Calculated properties

* Fe6GaAl5 [Cmmm], transition: Néel: r2SCAN disordered spins mean-field estimate of T_N from the spin-disordered state 1616 K